At the transition-state theory on r2SCAN+rVV10 (no better than guessing on published processes) level, the initial uptake of tricarbonyl(trimethylenemethane)ruthenium after the inhibitor acetic acid (100 Pa; a full layer wherever it stays) on TiN(111) having a complete layer of O at the next N positions with H on one O in three, as against amorphous SiO2 with 4.1 OH/nm² (at 10 Pa precursor) (remark: this method missed its lab check on sticking probabilities; first steps on ideal surfaces, not a film's selectivity; one patch of a glass that a learned potential made; the reference surface relaxed to a lower form; the slab has a lower form; this approach missed its lab check on selectivity; uptake on SiO2 may be too high; uptake on oxidised TiN is rough) shows a log10(rate on oxidised TiN / rate on SiO2) at 150 °C of 6.0 and a log10(rate on oxidised TiN / rate on SiO2) at 250 °C of 5.0.